methylated a-SiO2 representing SiOCH, with surface densities of 2.8 nm⁻² for Si-CH3 and 1.4 nm⁻² for OH, reaction OH* + PhSH → SPh* + H2O (PhSH = benzenethiol), A = 1.45 nm² per cell | r²SCAN+rVV10 (remark: one patch of a glass that a learned potential made; the slab may have a lower form) | bond distance of the new Si-S bond in the final state: 2.12 Å